When an N vacancy in the interfacial region of pseudomorphic Al0.5Ga0.5N on GaN(0001) (depth 4.2 Å in GaN, interface 1 = Ga-polar (0001) GaN meeting Al0.5Ga0.5N, 4 Ga nearest neighbours) is calculated with HISS (remark: one site in one model; the same calculation in HSE06 missed its lab check), the effective U for charge state +2 is -0.06 eV, the effective U for charge state +1 is 2.75 eV and the effective U for charge state 0 is 0.05 eV. We ran r2SCAN on HSE06 geometries on Au on Al's site in alpha-Al2O3 (R-3c) (charge 0, spin 1, about C3 symmetry, nucleus: O with 4 Al at 1.83 to 2.00 Å, 4.21 Å from the atom with the most spin, mean of 3 alike) (remark: in a test radical the isotropic part was over 25% off the all-electron value) and found that its ¹⁷O A_iso is -3.22 MHz and its ¹⁷O anisotropic HFCC A_aniso (A∥ = A_iso + 2A_aniso) is -1.00 MHz. When a C atom (in C4HF6; bonded to 2 C and F) of reacted hexafluorobutadiene (turned into C4HF6 (with H from the slab, on Hf and O)) on monoclinic HfO2(001) hydroxylated to 7.6 bridged OH groups/nm² (coverage 0.95 × 10¹⁴ cm⁻²) is calculated with PBEsol ΔSCF on r2SCAN+rVV10 geometries (remark: not checked against measurements; other products may be lower), the ΔBE(C 1s) vs. gas-phase C4F6 C bonded to 2 C and F is -1.01 eV. We ran HSE06 on r2SCAN geometries on an O atom (bonded to 2 In and 1 Ga; 3.28 Å from the defect) at an O vacancy with one H 4.0 Å away (charge -1; as H on metal; the missing O was bonded to 2 In and 1 Ga; the metals nearest to the vacant site are Zn at 1.7 Å, In at 2.0 Å, In at 2.5 Å, Zn at 3.0 Å and Ga at 3.5 Å) in a-InGaZnO4 model prepared by cooling at 270 K/ps (remark: such values missed their lab check; a learned potential made the glass; it may ionize in a larger cell; metals trap two of the electrons, and in HSE06 such forms are almost never as stable as charge +1) and found that its ¹⁷O quadrupole coupling C_Q (eQV_zz/h) is 5.94 MHz. We ran r2SCAN+rVV10 on the removal of one surface atom as H2O(g) on wurtzite-structure ZnO (10-10) facet taken from the bare state to a surface loading of 11.9 H atoms per nm² (1.34 nm^2 surface supercell) (remark: not checked against measurements; a rebuilt layer, which a real surface needn't reach; an upper bound) and found that its energy required for removal at the least strongly held site found, any ligands being taken from the surface is 2.26 eV. We ran r²SCAN on a manganese atom occupying a titanium lattice site in anatase TiO2 (I4_1/amd) (net magnetization 3 μB (q = 0), 4 μB (q = -1)) (remark: the host also self-traps holes; such values missed their lab check) and found that its PL FWHM (0 K, hole capture, initial charge -1) is 0.56 eV. When a tungsten interstitial in alpha-GaN (charge 0, atom: N with 1 W at 1.81 Å and 2 Ga at 1.86 to 1.98 Å, 1.8 Å from the defect) is calculated with PBEsol ΔSCF on r2SCAN geometries (remark: such values missed their lab check; metastable, as the same atoms form a lower defect; less sure, as charge may have moved towards the hole), the N 1s core-electron binding energy shift (ΔCEBE) relative to the pristine lattice is -0.57 eV. We ran HSE06 on Na on Sc's site in cubic Sc2O3 (Ia-3) (on the 8a site with 6 O neighbours at a mean 2.12 Å) and found that its dNN(Na–O) at q = -2 is 2.31 Å and its Δr(Na) from the lattice site, q = -2 is 0.01 Å. When the Si(OH)3-Ge(GeH3)3 + HO2⁻ intermediate of aqueous Si-Ge bond oxidation (cluster model of SiGe) (3 further explicit waters, etchant at 1 mol/L, multistep oxidation; at this point: adduct) is calculated with ωB97M-V/SMD//B3LYP-D4, the WBI of the Si–Ge bond to the leaving group is 0.75, the intrinsic atomic orbital (IAO) charge on the Si center is 1.60 e and the charge of the departing Ge atom in the intrinsic atomic orbital basis is -0.22 e. We ran r2SCAN-D4//ωB97X-D3(BJ) on the reactant complex of the gas-phase ligand exchange ReCl5 + SiH2Cl2 → ReHCl4 + SiHCl3 (triplet) (remark: not checked against measurements; strong spin-orbit coupling is left out) and found that its enthalpy minus the summed enthalpies of the isolated reactants, all at 298 K is -7.2 kJ/mol. We ran r²SCAN on substitutional Nb on the Ru site in amorphous Ru50Zr50 (mean value over the sites sampled) (remark: not checked against measurements; a learned potential made the glass) and found that its substitution energy relative to bulk Nb and bulk Ru is 1.09 eV. We ran r2SCAN+rVV10 on the reaction Sn* + F* + H(Me2amd)(g) → Sn(Me2amd)* + HF(g) (Me2amd = N,N'-dimethylacetamidinate) at a top Sn atom (originally bonded to 5 O and 1 F) on rutile SnO2(110) fluorinated to a coverage of 9.3 F atoms/nm² (1.29 nm^2 surface supercell) (remark: not checked against measurements; sensitive to the slab's thickness) and found that its ΔE of ligand uptake is -0.25 eV. When an O atom (bonded to 2 In and 1 Ga; 3.51 Å from the defect) at interstitial H (charge -1; as H on metal; nearest metals In at 1.8 Å, In at 2.2 Å, In at 2.5 Å, Ga at 3.0 Å and Ga at 3.2 Å) in a-In-Ga-O (cation ratio In:Ga = 1:1) is calculated with LAK on r2SCAN geometries (remark: such values missed their lab check; a learned potential made the glass; usually not the lowest form at this charge), the ¹⁷O quadrupole coupling C_Q (eQV_zz/h) is 4.26 MHz. We ran HSE06+rVV10 on r2SCAN+rVV10 geometries on one Li atom on free-standing graphene with a single C vacancy, at 2% biaxial tension (remark: the same calculation in r2SCAN+rVV10 missed its lab check) and found that its most favourable site energy, adatom on the perfect sheet taken as zero is -1.65 eV and its ETS for penetration vs. adatom on the pristine sheet is 0.70 eV. We ran r2SCAN + transition-state theory with a kT/h prefactor on a missing O atom near the interface of La-doped HfO2/SiO2 on an Si(001) substrate (1.0 Å into the amorphous HfO2 from interface 2, the first interface of SiO2 with HfO2, total charge 0, reaction: the O vacancy + H2 → 2 H on its cations) (remark: one path at one site in one model; not checked against measurements) and found that its log10 of the forward rate constant (s⁻¹) from the ZPE-corrected barrier at 125 °C is 8.5, its log10 of the forward rate constant (s⁻¹) from the ZPE-corrected barrier at 400 °C is 10.5, its log10 kr (s⁻¹, ZPE-corrected, T = 125 °C) is 0.5 and its log10 kr (s⁻¹, ZPE-corrected, T = 400 °C) is 5.8. When P on Si's site near Si on Ni's site in Ni2Si (Pnma) (replacing one 4c Ni atom whose nearest neighbor is Si at 2.32 Å) is calculated with RPBE + defect scattering theory (remark: not checked against measurements), the Tr(Δρ0)/(3c) (c → 0) is 28.6 μΩ cm per at.%. We ran B3LYP-D4/C-PCM on the aqueous cleavage of the Si-O bond of Si(OSiH3)(OH)F-OSiH3 (a cluster model of SiO2) by H3PO4 with H3O⁺ (3 further explicit waters, etchant at 1 mol/L, its parts already together, associative path) (remark: this method missed its lab check) and found that its ΔG(lower → upper point) at T = 25 °C using the barrier-determining pair from ωB97M-V is 65.4 kJ/mol. We ran LAK on r2SCAN geometries on an O atom (bonded to 1 In, 1 Ga and 2 Zn; 3.27 Å from the defect) at an O vacancy with one H 2.2 Å away (charge -1; as H on metal; the missing O was bonded to 2 In and 1 Zn; the metals nearest to the vacant site are In at 1.6 Å, Zn at 1.7 Å, In at 2.4 Å, Ga at 3.3 Å and In at 3.5 Å) in amorphous mixed oxide of indium, gallium and zinc in the atomic proportions 3:1:1 (remark: such values missed their lab check; a learned potential made the glass; it may ionize in a larger cell; metals trap two of the electrons, and in HSE06 such forms are almost never as stable as charge +1) and found that its ¹⁷O quadrupole coupling C_Q (eQV_zz/h) is -1.61 MHz. We ran r2SCAN+rVV10 on the oxygen dangling bond (two aluminum neighbors) with added hydrogen close to the interface of amorphous Al2O3 on single-layer MoS2 (1.3 angstroms inside the Al2O3 (amorphous) from interface 1) (remark: one site in one model; the defect moves or rebonds away from this site; a lower structure may be missing; not checked against measurements) and found that its H binding energy vs. the free atom, positive when bound, EF at the 1L-MoS2 mid-gap is 4.22 eV and its H binding energy vs. the free atom, positive when bound, EF at the 1L-MoS2 CBM is 3.35 eV. We ran ωB97M-V//ωB97X-D3(BJ) on the product complex of the vapor-phase ligand redistribution InCl3 + BBr3 → InBrCl2 + BBr2Cl (2S+1 = 1) (remark: not checked against measurements) and found that its enthalpy minus the summed enthalpies of the isolated reactants, all at 298 K is -62.1 kJ/mol. We ran transition-state theory with Eckart tunneling on ωB97M-V//ωB97X-D3(BJ) on the gas-phase transfer of the ethyl ligand from CpRu(CO)2Et to TiCl4, yielding CpRu(CO)2Cl and Ti(C2H5)Cl3 (remark: not checked against measurements) and found that its log10 rate constant (cm3 molecule-1 s-1, 100 °C, high-P limit) is -32.2, its log10 rate constant (cm3 molecule-1 s-1, 200 °C, high-P limit) is -28.7, its log10 rate constant (cm3 molecule-1 s-1, 300 °C, high-P limit) is -26.3 and its log10 rate constant (cm3 molecule-1 s-1, 400 °C, high-P limit) is -24.6. We ran r2SCAN with half a core hole on an O atom (neighbours Ga at 1.91 Å (which has 4 O), In at 2.15 Å (6 O), In at 2.18 Å (6 O), In at 2.41 Å (6 O)) in amorphous mixed oxide of indium, gallium and zinc in the atomic proportions 1:4:1 (non-defective cell, melt-quench realization 4, spectrum broadened by 1 eV, photon energies calibrated using the experimental ZnO peak) (remark: not checked against measurements; a learned potential made the glass) and found that its O K-edge absorption intensity at the top of peak 1 of 2 (as a cross section) is 1.39 Mb and its absolute height of the 2nd of 2 peaks in the oxygen K-edge absorption spectrum is 1.28 Mb. When Zn_Al defect near the interface between amorphous Al2O3 and the amorphous InGaZnO4 beneath it (a-Al2O3 side, 4.9 Å from interface 2, site with 5 O nearest neighbors) is calculated with HSE06 (remark: one site in one model; this method missed its lab check), the isotropic 17O hyperfine parameter at the most spin-polarized atom in charge state 0 is -51.8 MHz. We ran r2SCAN+rVV10 on perovskite CaTiO3 with 1 In for Ti and 1 Ta for Ti in 8 formula units (lowest arrangement found, stress-free, space group P1) (remark: not checked against measurements) and found that its calculated electronic band gap is 2.6 eV. When a Hf atom (bonded to 5 O at 1.99 to 2.08 Å and 1 Cl at 2.73 Å; bonded to the added Cl; 2.5 Å into the amorphous HfO2 from the interface) at a Si dangling bond (backed by three Si) with added Cl (charge 0; at the interface) in a stack of (001)Si/HfO2 structure is calculated with r2SCAN ΔSCF on HSE06 geometries (remark: atoms' shifts narrowly missed their lab check; one small model of the interface; the frozen core made Hf's shifts 21% too large in test molecules), the Hf 4f binding energy shift relative to the average inside the defect-free amorphous HfO2 is -0.05 eV. We ran RPBE on r2SCAN geometries on gold diffusion via vacancies in Hf (P6_3/mmc) (substitutional on the Hf site, paired with V_Hf) (remark: the same calculation in r2SCAN missed its lab check on differences between solutes) and found that its activation energy of diffusion with equilibrium vacancies is 2.86 eV and its activation energy for diffusion with a frozen-in vacancy concentration is 0.62 eV. When an O vacancy near the interface of SiO2 on the polar faces of GaN (2.8 Å into the amorphous SiO2 from interface 2, the N face, (000-1), of GaN against SiO2, total charge 0, reaction: Si-Si + H2 → Si-H + H-Si) is calculated with r²SCAN (remark: one path at one site in one model; not checked against measurements), the forward reaction barrier is 1.10 eV, the barrier height for the reverse reaction is 2.78 eV and the energy of reaction (final minus initial state) is -1.67 eV. We ran B3LYP-D4/C-PCM on the intermediate in the aqueous cleavage of the Si-C bond of Si(OH)2-CH2 in the ring Si(OH)2CH2(SiH2CH2)2 (a cluster model of SiC or SiCO) by HF2⁻ (3 further explicit waters, etchant at 1 mol/L, associative path; at this point: adduct) and found that its distance between the central Si and the leaving C is 1.887 Å, its silicon–fluorine distance in the new bond is 1.785 Å and its angle between the newly formed bond and the leaving-group bond is 90 degrees. We ran r2SCAN+rVV10 on ferroelectric orthorhombic (Pca2_1) Hf0.5Zr0.5O2(111) sandwiched between short-circuited Ir(111) electrodes (6 cation planes thick, ordered alloy, fcc Ir strained to fit the film, abrupt single-domain model, polarization counted from cubic fluorite, with 1 O added for each outermost cation at its top interface, polarized away from the top interface, at the interface that the polarization points toward) (remark: not checked against measurements) and found that its interfacial separation (outermost film cations to first electrode plane) is 2.83 Å, its out-of-plane buckling of the electrode's atomic layer adjacent to the film is 0.19 Å, its areal Bader charge density of the nearer half of the electrode is -0.94 e/nm², its mean Bader charge on the outermost oxygen atoms of the film is -1.24 e and its Δz_max of the film's O beyond its outermost cations is 0.83 Å. When HCOOH* dissociation to CHOH* and O* on Ru(0001) with 1.9 preadsorbed methylcyclopentadienyl groups per nm² (cell cross-section 1.59 nm^2) is calculated with harmonic transition-state theory on RPBE//rev-vdW-DF2 (remark: any barrier to entering the layer is left out), the log10 of the reactive sticking coefficient at 300 °C, neglecting site blocking by the layer is -12.6. When MoO2Cl2 adsorbed on AlN(10-10) carrying a single NH2 on every top-layer Al and a single H on every top-layer N (1.08 intact molecules per nm²) is calculated with RPBE-D3//r2SCAN+rVV10 (remark: not checked against measurements), the adsorbate binding energy Eb (more negative = stronger binding) is -1.50 eV. We ran PBEsol on the band of the Ge-H stretch of GeH bonded to three Ge (one mode per cell) at the reacting site after the step PH3(g) → PH2* + H* (at the two atoms of one dimer (bare Ge and bare Ge)) on (2×1) reconstruction of clean Ge(001) (supercell cross-section 2.6 nm²) (remark: the product may have lower forms) and found that its mean bond distance of the stretching bonds is 1.551 Å.